We ran r2SCAN+U on SrV$_{4}$O$_{9}$ (space group P4/n, No. 85) and found that its 298 K rms displacement ⟨u_c²⟩^(1/2) of strontium atoms is 0.090 angstrom, its rms displacement of Sr perpendicular to c at 298 K is 0.088 angstrom, its 298 K rms displacement ⟨u_c²⟩^(1/2) of vanadium atoms is 0.098 angstrom, its rms displacement of V perpendicular to c at 298 K is 0.064 angstrom, its 298 K rms displacement ⟨u_c²⟩^(1/2) of oxygen atoms is 0.110 angstrom and its rms displacement of O perpendicular to c at 298 K is 0.095 angstrom.

When Li5TcO6 (space group C2/m) is calculated with r2SCAN, the O rms displacement from equilibrium along a, ⟨u_a²⟩^(1/2), at 298 K is 0.077 angstrom, the b-axis RMS displacement of O at 298 K is 0.076 angstrom and the 298 K rms displacement ⟨u_c²⟩^(1/2) of oxygen atoms is 0.078 angstrom.

We ran r2SCAN on Li2Si2O5 (space group Pbcn) and found that its Li rms displacement from equilibrium along a, ⟨u_a²⟩^(1/2), at 298 K is 0.100 angstrom, its b-axis RMS displacement of Li at 298 K is 0.110 angstrom, its 298 K rms displacement ⟨u_c²⟩^(1/2) of lithium atoms is 0.109 angstrom, its Si rms displacement from equilibrium along a, ⟨u_a²⟩^(1/2), at 298 K is 0.073 angstrom, its b-axis RMS displacement of Si at 298 K is 0.066 angstrom and its 298 K rms displacement ⟨u_c²⟩^(1/2) of silicon atoms is 0.070 angstrom.

We ran r2SCAN+rVV10 on YCuMnTe$_{3}$ (space group Cmcm, No. 63) and found that its Y rms displacement from equilibrium along a, ⟨u_a²⟩^(1/2), at 298 K is 0.104 angstrom, its b-axis RMS displacement of Y at 298 K is 0.133 angstrom, its 298 K rms displacement ⟨u_c²⟩^(1/2) of yttrium atoms is 0.106 angstrom, its Cu rms displacement from equilibrium along a, ⟨u_a²⟩^(1/2), at 298 K is 0.126 angstrom, its b-axis RMS displacement of Cu at 298 K is 0.133 angstrom and its 298 K rms displacement ⟨u_c²⟩^(1/2) of copper atoms is 0.159 angstrom.

We ran r2SCAN+rVV10 on Ga$_{2}$TeSe$_{2}$ (space group Cc, No. 9) and found that its Se rms displacement from equilibrium along a, ⟨u_a²⟩^(1/2), at 298 K is 0.120 angstrom, its b-axis RMS displacement of Se at 298 K is 0.120 angstrom and its 298 K rms displacement ⟨u_c²⟩^(1/2) of selenium atoms is 0.139 angstrom.

We ran r2SCAN on B19 NbPt and found that its Nb rms displacement from equilibrium along a, ⟨u_a²⟩^(1/2), at 298 K is 0.060 angstrom, its b-axis RMS displacement of Nb at 298 K is 0.064 angstrom, its 298 K rms displacement ⟨u_c²⟩^(1/2) of niobium atoms is 0.059 angstrom, its Pt rms displacement from equilibrium along a, ⟨u_a²⟩^(1/2), at 298 K is 0.060 angstrom, its b-axis RMS displacement of Pt at 298 K is 0.055 angstrom and its 298 K rms displacement ⟨u_c²⟩^(1/2) of platinum atoms is 0.060 angstrom.

When NiTi3V2(PO4)6 (space group R3) is calculated with r2SCAN+U, the 298 K rms displacement ⟨u_c²⟩^(1/2) of phosphorus atoms is 0.069 angstrom, the rms displacement of P perpendicular to c at 298 K is 0.060 angstrom, the 298 K rms displacement ⟨u_c²⟩^(1/2) of oxygen atoms is 0.092 angstrom and the rms displacement of O perpendicular to c at 298 K is 0.093 angstrom.

When Ag$_{2}$GaAlO$_{4}$ (space group I$\bar{4}$, No. 82) is calculated with r2SCAN, the 298 K rms displacement ⟨u_c²⟩^(1/2) of silver atoms is 0.186 angstrom, the rms displacement of Ag perpendicular to c at 298 K is 0.126 angstrom, the 298 K rms displacement ⟨u_c²⟩^(1/2) of gallium atoms is 0.094 angstrom, the rms displacement of Ga perpendicular to c at 298 K is 0.087 angstrom, the 298 K rms displacement ⟨u_c²⟩^(1/2) of aluminum atoms is 0.091 angstrom and the rms displacement of Al perpendicular to c at 298 K is 0.085 angstrom.

We ran r2SCAN+rVV10 on α-BiBr and found that its Bi rms displacement from equilibrium along a, ⟨u_a²⟩^(1/2), at 298 K is 0.152 angstrom, its b-axis RMS displacement of Bi at 298 K is 0.122 angstrom, its 298 K rms displacement ⟨u_c²⟩^(1/2) of bismuth atoms is 0.140 angstrom, its Br rms displacement from equilibrium along a, ⟨u_a²⟩^(1/2), at 298 K is 0.141 angstrom, its b-axis RMS displacement of Br at 298 K is 0.130 angstrom and its 298 K rms displacement ⟨u_c²⟩^(1/2) of bromine atoms is 0.187 angstrom.

We ran r2SCAN+U+rVV10 on NH$_{4}$V(NH$_{3}$)O(PO$_{4}$) (space group P2$_{1}$, No. 4) and found that its H rms displacement from equilibrium along a, ⟨u_a²⟩^(1/2), at 298 K is 0.182 angstrom, its b-axis RMS displacement of H at 298 K is 0.186 angstrom and its 298 K rms displacement ⟨u_c²⟩^(1/2) of hydrogen atoms is 0.191 angstrom.

We ran r2SCAN on AuScSnS$_{3}$ (space group Cmcm, No. 63) and found that its Sn rms displacement from equilibrium along a, ⟨u_a²⟩^(1/2), at 298 K is 0.103 angstrom, its b-axis RMS displacement of Sn at 298 K is 0.112 angstrom, its 298 K rms displacement ⟨u_c²⟩^(1/2) of tin atoms is 0.191 angstrom, its S rms displacement from equilibrium along a, ⟨u_a²⟩^(1/2), at 298 K is 0.103 angstrom, its b-axis RMS displacement of S at 298 K is 0.116 angstrom and its 298 K rms displacement ⟨u_c²⟩^(1/2) of sulfur atoms is 0.087 angstrom.

When monoclinic praseodymium aluminum borate is calculated with r2SCAN, the Pr rms displacement from equilibrium along a, ⟨u_a²⟩^(1/2), at 298 K is 0.068 angstrom, the b-axis RMS displacement of Pr at 298 K is 0.069 angstrom, the 298 K rms displacement ⟨u_c²⟩^(1/2) of praseodymium atoms is 0.074 angstrom, the Al rms displacement from equilibrium along a, ⟨u_a²⟩^(1/2), at 298 K is 0.061 angstrom, the b-axis RMS displacement of Al at 298 K is 0.059 angstrom and the 298 K rms displacement ⟨u_c²⟩^(1/2) of aluminum atoms is 0.061 angstrom.

When ilmenite-type LiAsO$_{3}$ is calculated with r2SCAN, the 298 K rms displacement ⟨u_c²⟩^(1/2) of lithium atoms is 0.123 angstrom, the rms displacement of Li perpendicular to c at 298 K is 0.112 angstrom, the 298 K rms displacement ⟨u_c²⟩^(1/2) of arsenic atoms is 0.073 angstrom, the rms displacement of As perpendicular to c at 298 K is 0.055 angstrom, the 298 K rms displacement ⟨u_c²⟩^(1/2) of oxygen atoms is 0.081 angstrom and the rms displacement of O perpendicular to c at 298 K is 0.070 angstrom.

We ran r2SCAN on chalcopyrite Ga$_{2}$AsP (space group I$\bar{4}$2d, No. 122) and found that its 298 K rms displacement ⟨u_c²⟩^(1/2) of gallium atoms is 0.087 angstrom, its rms displacement of Ga perpendicular to c at 298 K is 0.087 angstrom, its 298 K rms displacement ⟨u_c²⟩^(1/2) of arsenic atoms is 0.081 angstrom, its rms displacement of As perpendicular to c at 298 K is 0.081 angstrom, its 298 K rms displacement ⟨u_c²⟩^(1/2) of phosphorus atoms is 0.080 angstrom and its rms displacement of P perpendicular to c at 298 K is 0.081 angstrom.

When VSb$_{3}$(PO$_{4}$)$_{6}$ (space group P1, No. 1) is calculated with r2SCAN+U, the V rms displacement from equilibrium along a, ⟨u_a²⟩^(1/2), at 298 K is 0.068 angstrom, the b-axis RMS displacement of V at 298 K is 0.068 angstrom, the 298 K rms displacement ⟨u_c²⟩^(1/2) of vanadium atoms is 0.067 angstrom, the Sb rms displacement from equilibrium along a, ⟨u_a²⟩^(1/2), at 298 K is 0.061 angstrom, the b-axis RMS displacement of Sb at 298 K is 0.061 angstrom and the 298 K rms displacement ⟨u_c²⟩^(1/2) of antimony atoms is 0.062 angstrom.

When NbVO$_{4}$ (space group P2/c, No. 13) is calculated with r2SCAN+U, the Nb rms displacement from equilibrium along a, ⟨u_a²⟩^(1/2), at 298 K is 0.063 angstrom, the b-axis RMS displacement of Nb at 298 K is 0.059 angstrom, the 298 K rms displacement ⟨u_c²⟩^(1/2) of niobium atoms is 0.057 angstrom, the V rms displacement from equilibrium along a, ⟨u_a²⟩^(1/2), at 298 K is 0.061 angstrom, the b-axis RMS displacement of V at 298 K is 0.064 angstrom and the 298 K rms displacement ⟨u_c²⟩^(1/2) of vanadium atoms is 0.059 angstrom.